Computed values

[r²SCAN on r²SCAN+rVV10 geometries] hydroxylated anatase TiO2(001), with 4.7 terminal OH per nm², adsorbed product of the step O-H* + AlCl3 → O-AlCl2* + HCl, coverage 0.78 per nm² (remark: the real surface's full reconstruction is left out; the product may have lower forms): vacuum level with the adsorbate relative to that of the adsorbate-free surface = 0.57 eV
[transition-state theory on r²SCAN+rVV10] a single In adatom on bare wurtzite ZnO(10-10) (remark: this method missed its lab check on barriers; may depend on the cell and k-mesh): site-to-site jump frequency per path along the easiest direction at 25 °C = 4.6e+07 s⁻¹, site-to-site jump frequency per path along the easiest direction at 100 °C = 3.7e+08 s⁻¹, site-to-site jump frequency per path along the easiest direction at 250 °C = 4e+09 s⁻¹, site-to-site jump frequency per path along the easiest direction at 400 °C = 1.5e+10 s⁻¹
[r²SCAN+rVV10//rev-vdW-DF2] the reaction Mo(C6H6)2* → Mo(cyclo[CCHCHCHCHCH])(C6H6)* + H* on Si-terminated Mo5Si3(110) (remark: the same calculation in rev-vdW-DF2 missed its lab check): activation energy from the adsorbed reactant = 0.80 eV, transition-state energy relative to the gas-phase reactant = -0.41 eV
[r²SCAN+rVV10 on r²SCAN geometries] iridium (Fm-3m, No. 225), (111) cleavage through a layer of substitutional Ni on Ir sites, nickel sheet concentration 3.91/nm², equivalent to 1 in every 4 primitive planar cells, neutral supercell, split at an interlayer distance of 2.22 Å (remark: not checked against measurements; r2SCAN probably overstates the clean faces' magnetism): relaxed work of separation W_sep (both surfaces combined) = 5.89 J m⁻²
[r²SCAN+rVV10] WCl5 adsorbed on bare α-quartz SiO2(0001), closed by siloxane bridges, coverage 0.70 per nm², intact: d_min(W_ads···O_surf), nonbonded = 3.62 Å, largest change in W-Cl bond length on adsorption = 0.008 Å
[r2SCAN] Cl dopant at the O site of amorphous Ga-Zn-O with cation ratio Ga:Zn = 5:1, 3-fold O site, pre-defect distances 1.81/1.92 Å to Ga and 2.02 Å to Zn (remark: a learned potential made the glass; not checked against measurements; one site in one model): Fermi level, counted upwards from the conduction band minimum, at which the ion takes two electrons and parts into a neutral O vacancy and a distant ion (charge +1) = 0.10 eV
[r²SCAN+rVV10] a single Ta adatom at a close-packed step of Pt(100) (remark: this method missed its lab check on barriers; the adatom is metastable, as it's lower once it enters or rearranges the surface): activation energy for adatom hopping along the foot of the step = 1.100 eV
[r2SCAN] amorphous oxide with a metal composition of In:Ga:Zn = 1:4:1, In atom (bonded to 5 O; 2.91 Å from the defect) at interstitial H (charge -1; as a hydroxyl; nearest metals Ga at 2.5 Å, Ga at 2.5 Å, Ga at 2.7 Å, Ga at 2.9 Å and Zn at 2.9 Å) (remark: such values missed their lab check, which had only other elements; a learned potential made the glass; metals trap two of the electrons, and in HSE06 such forms are almost never as stable as charge +1; includes a lasting rearrangement of the glass): QCC C_Q for In-115 = -239 MHz, asymmetry ηQ of the quadrupole coupling tensor = 0.32
[HSE06 on r²SCAN geometries] Ga2O3 (amorphous), O atom (bonded to 3 Ga; to 4 Ga without the defect; 3.93 Å from the defect) at interstitial H (charge -1; as a hydroxyl; nearest metals Ga at 2.4 Å, Ga at 2.5 Å, Ga at 2.7 Å, Ga at 3.3 Å and Ga at 3.3 Å) (remark: such values missed their lab check; a learned potential made the glass; metals trap two of the electrons; includes a lasting rearrangement of the glass): oxygen-17 quadrupolar coupling C_Q = 4.04 MHz
[HSE06 on r²SCAN geometries] amorphous In-Ga oxide (In:Ga = 2:1), In atom (bonded to 6 O; 3.90 Å from the defect) at interstitial H (charge -1; as H on metal; nearest metals Ga at 1.7 Å, In at 1.9 Å, Ga at 3.0 Å, In at 3.2 Å and In at 3.4 Å) (remark: such values missed their lab check, which had only other elements; a learned potential made the glass; the structure isn't a minimum in HSE06; usually not the lowest form at this charge; the sign means little, as η is near 1): QCC C_Q for In-115 = 94 MHz
[r2SCAN] amorphous Ga-Zn-O with Ga:Zn = 1:1, O atom (bonded to 2 Ga and 1 Zn; 3.02 Å from the defect) (the lower in shift of 2 such) at an O vacancy holding two H (charge 0; as two H on metals; the missing O was bonded to 2 Ga and 1 Zn; nearest metals Ga at 1.8 Å, Ga at 2.1 Å, Zn at 2.1 Å, Ga at 3.5 Å and Zn at 3.7 Å) (remark: not checked against measurements; a learned potential made the glass; with the core hole its sign may differ): ΔEB(O 1s, initial state) with respect to the pristine-film O average = 0.17 eV, initial-state O 1s core-level binding energy shift relative to the same atom in the defect-free structure = 0.09 eV
[r2SCAN] amorphous oxide with a metal composition of In:Ga:Zn = 2:3:1, O atom (bonded to 1 In, 1 Ga and 1 Zn; 3.43 Å from the defect) at an O vacancy (charge +2; the missing O was bonded to 1 In and 2 Ga; nearest metals Ga at 2.4 Å, In at 2.5 Å, Ga at 3.4 Å, In at 3.4 Å and Ga at 3.4 Å) (remark: not checked against measurements; a learned potential made the glass; includes a lasting rearrangement of the glass; without the cell's charged background, about 0.2 eV higher per unit of positive charge; with the core hole its sign may differ): ΔEB(O 1s, initial state) with respect to the pristine-film O average = -0.08 eV, initial-state O 1s core-level binding energy shift relative to the same atom in the defect-free structure = 0.01 eV
[ωB97M-V/SMD//B3LYP-D4] the aqueous cleavage of the Ge-Ge bond of GeH(OH)2-GeH3 (a cluster model of germanium) by HF with H3O⁺, 3 further explicit waters, etchant at 1 mol/L, its parts already together, associative path (remark: this method missed its lab check): product complex (PC) electronic energy relative to infinitely separated reactants = -60.1 kJ/mol
[G0W0@ωB97X-D3(BJ)//ωB97X-D3(BJ)] gaseous Mo(NtBu)Cl, name: (tert-butylimido)chloromolybdenum (remark: not checked against measurements): EB of occupied level 13 (numbered from the HOMO, degenerate levels grouped) = 15.9 eV, EB of occupied level 14 (numbered from the HOMO, degenerate levels grouped) = 18.1 eV, EB of occupied level 15 (numbered from the HOMO, degenerate levels grouped) = 22.7 eV, EB of occupied level 16 (numbered from the HOMO, degenerate levels grouped) = 23.2 eV, EB of occupied level 17 (numbered from the HOMO, degenerate levels grouped) = 23.8 eV, EB of occupied level 18 (numbered from the HOMO, degenerate levels grouped) = 27.1 eV
[RPBE at r²SCAN's lattice] α-aluminium oxide, C–C complex (C_{Al}–C_{Al}), charge -2, Ci symmetry, local vibrational mode: the 3rd highest of 5, shared by the defect's C and C (remark: its lab check passed, but had no case like this): harmonic wavenumber ν̃ = 1341 cm-1
[PBE0-D3(BJ)//ωB97X-D3(BJ)] gas-phase dissociative ionization e⁻ + TeMe(OSiMe3) → TeMe + OSiMe3⁺ (rearranged) + 2 e⁻ (remark: not checked against measurements): thermochemical onset at 0 K = 8.69 eV
[DD-PBE0 on HSE06 geometries] cassiterite (stannic oxide), Zn–Nb complex (Zn_{Sn}–Nb_{Sn}), charge +1, spin 1, about C1 symmetry, nucleus: Zn with 4 O at 1.93 to 2.22 Å, part of the defect, 2.32 Å from the atom with the most spin: zinc-67 nuclear quadrupole coupling constant (NQCC) = 24.3 MHz, Voronoi spin population of the atom = -0.003 electrons
[HSE06] ordered Hf0.5Zr0.5O2 (Pc, No. 7), Ta–La complex (Ta_{Hf}–La_{Hf}), polar orthorhombic phase, Hf and Zr in alternate (001) planes, charge -1, spin 1/2, about C1 symmetry, nucleus: Hf with 7 O at 2.04 to 2.27 Å, 5.11 Å from the atom with the most spin: Voronoi spin population of the atom = 0.000 electrons
[rev-vdW-DF2] N2(ads) on Rh(111) with an initial acetylacetonate coverage of 1.9 per nm², 1.57 nm² cell, acac: acetylacetonate (remark: this method missed its lab check on clean surfaces): adsorption energy E_ads (negative = bound) = -0.68 eV
[ωB97M-V//ωB97X-D3(BJ)] gas-phase ligand exchange Rh(hfac)(CO)2 + BH3 → RhH(CO)2 + BH2OC(CF3)(CHC(CF3)(O)), hfac: hexafluoroacetylacetonate (remark: not checked against measurements): H(products) − H(reactants) at 298 K = 3.8 kJ/mol, molar Gibbs energy change on reaction at 100 °C and a pressure of 1 bar = -15.4 kJ/mol, molar Gibbs energy change on reaction at 200 °C and a pressure of 1 bar = -21.1 kJ/mol, molar Gibbs energy change on reaction at 300 °C and a pressure of 1 bar = -26.9 kJ/mol, molar Gibbs energy change on reaction at 400 °C and a pressure of 1 bar = -32.7 kJ/mol
[harmonic transition-state theory on rev-vdW-DF2] CH2C(CH)CH2* → CH2C(C)CH2* + H* on η2-CuAl(001) (Al/Cu-terminated, axis convention b < c < a) (remark: this method missed its lab check on barriers): log10 of the forward rate constant in s⁻¹ at 200 °C = -1.1, log10 of the forward rate constant in s⁻¹ at 300 °C = 1.4, log10 of the forward rate constant in s⁻¹ at 400 °C = 3.2, log10 kb (s⁻¹ per site, unit coverages) at 300 °C = 5.8
[ωB97X-D3(BJ)] the transition state of the gas-phase ligand exchange BBr3 + Al(N(CH3)2)3 → BBr2N(CH3)2 + Al(N(CH3)2)2Br, singlet path, step 2 of 2: absolute value of the imaginary frequency = 173 cm-1, sum of Hirshfeld charges on the atoms of the first reactant = -0.10 e
[rev-vdW-DF2] adsorbed HCHO on Mo(110) with preadsorbed PF3 at 3.6 per nm², A = 1.12 nm²: q_Bader(ads) = -0.92 e, ΔWF on adsorption = 0.03 eV, highest harmonic wavenumber of the adsorbate = 2960 cm-1
[HSE06-D3//r²SCAN+rVV10] CF2 adsorbed on AlN(10-10) with one NH2 on each top Al and one H on each top N, molecularly adsorbed at 1.08 per nm² (remark: not checked against measurements; at best metastable, as a reacted form is lower in r2SCAN+rVV10): adsorption energy (negative if bound) = -1.14 eV
[LAK ΔSCF on r²SCAN geometries] amorphous oxide with a metal composition of In:Ga:Zn = 1:3:2, In atom (with a share of the trapped electrons; neighbours O at 2.05, 2.19 and 2.27 Å; nearest metal In at 2.91 Å; 1.8 Å from the defect) at an O vacancy with one H 2.5 Å away (charge -1; as H on metal; the missing O was bonded to 2 In, 1 Ga and 1 Zn; the metals nearest to the vacant site are In at 1.8 Å, In at 1.9 Å, Ga at 2.3 Å, Zn at 2.5 Å and Zn at 3.7 Å) (remark: not checked against measurements; a learned potential made the glass; metals trap two of the electrons, and in HSE06 such forms are almost never as stable as charge +1; without the cell's charged background, about 0.2 eV higher per unit of positive charge): In 3d BE shift vs. mean In BE of the defect-free film = -0.44 eV
[B3LYP-D4/C-PCM] first intermediate of hydrolysis of the Si-Ge bond of the SiGe cluster model Si(OH)3-Ge(SiH3)3 in water, 3 further explicit waters, in pure water, associative path; at this point: adduct: Si–Ge_LG distance (LG: leaving group) = 2.403 Å
[LAK with a full core hole on r²SCAN geometries] amorphous In-Zn oxide (In:Zn = 1:5), O atom (of a hydroxyl; neighbours Zn at 2.02 Å (which has 4 O), Zn at 2.04 Å (4 O), Zn at 2.20 Å (5 O); H at 0.972 Å; 0.97 Å from the defect) at interstitial H (charge +1; as a hydroxyl; nearest metals Zn at 2.4 Å, Zn at 2.4 Å, Zn at 2.6 Å, Zn at 2.7 Å and Zn at 2.7 Å) (remark: such values missed their lab check; a learned potential made the glass): shift in the O K-edge absorption threshold with respect to the same atom without the defect = 1.82 eV, O K-edge XAS centroid shift vs. the same atom in the defect-free structure = 0.70 eV
[r2SCAN] amorphous In-Ga-Zn oxide (In:Ga:Zn = 1:1:4), O atom (bonded to 1 Ga and 2 Zn; 3.04 Å from the defect) at an O vacancy holding one H (charge -1; as H on metal; the missing O was bonded to 1 In and 2 Zn; nearest metals Zn at 1.6 Å, Zn at 1.8 Å, In at 1.8 Å, Zn at 2.8 Å and In at 2.9 Å) (remark: not checked against measurements; a learned potential made the glass; metals trap two of the electrons, and in HSE06 such forms are almost never as stable as charge +1; without the cell's charged background, about 0.2 eV higher per unit of positive charge; with the core hole its sign may differ): ΔEB(O 1s, initial state) with respect to the pristine-film O average = -0.42 eV, initial-state O 1s core-level binding energy shift relative to the same atom in the defect-free structure = 0.06 eV
[LAK with a full core hole on r²SCAN geometries] amorphous oxide with a metal composition of In:Ga:Zn = 3:1:1, O atom (neighbours Zn at 1.88 Å (which has 4 O), Zn at 1.97 Å (4 O), In at 2.09 Å (5 O)), quenched structure 6, no defects, broadening of 1 eV, energy axis shifted so the ZnO peak matches experiment (remark: such values missed their lab check; a learned potential made the glass): O K-edge absorption onset at a cross section of 0.25 Mb = 530.82 eV, center of gravity of the O K-edge absorption from 528 to 548 eV = 538.28 eV, position of the 1st of 3 absorption peaks at the O K edge = 532.8 eV, energy of the 2nd of 3 peaks in the O K-edge XANES = 536.8 eV, O K-edge absorption peak energy (3rd of 3 peaks) = 540.5 eV
[HSE06] beta-Si3N4 (P63/m), Mg on Si's site next to Si on N's site, charge -2, spin 1/2, on the N site with 3 Si at a mean 1.74 Å, about Cs symmetry, nucleus: N with 3 Si at 1.69 to 1.78 Å, 2.83 Å from the atom with the most spin, mean of 2 alike: ¹⁴N isotropic hyperfine coupling constant = 23.5 MHz, axial part b of the ¹⁴N hyperfine interaction (A∥ = a_iso + 2b) = 2.85 MHz, ¹⁴N nuclear quadrupole coupling constant = -2.34 MHz, asymmetry of the EFG tensor = 0.43, Voronoi spin population of the atom = 0.060 electrons, site-projected net spin of s character (PAW sphere) = 0.008 electrons
[PBEsol ΔSCF on HSE06 geometries] amorphous Al2O3 on amorphous SiO2, O atom (bonded to 2 Si at 1.61 to 1.62 Å with an angle of 150°; 2.3 Å from the defect's centre; 6.5 Å into the amorphous SiO2 from the other interface) at an O vacancy (charge +1; spin moment 1 μB; 5.9 Å into the amorphous SiO2 from the interface) in a stack (remark: atoms' shifts narrowly missed their lab check; one small model of the interface; the mean of any spin-split line; includes this model's interface dipole): oxygen 1s binding energy minus its average over the interior of the amorphous Al2O3 lacking the defect = 1.39 eV
[HSE06] carbon (Fd-3m, No. 227), substitutional Tc atom, charge 0, spin 1/2, about D2d symmetry, nucleus: C with 3 C at 1.50 to 1.51 Å and 1 Tc at 1.83 Å, 1.83 Å from the atom with the most spin, mean of 4 alike: principal ¹³C hyperfine coupling constant of smallest magnitude = -13.8 MHz, principal ¹³C hyperfine coupling constant of intermediate magnitude = -15.6 MHz, ¹³C hyperfine tensor eigenvalue with the largest absolute value = -16.1 MHz, core spin-polarisation contribution to the ¹³C Fermi contact term = 2.78 MHz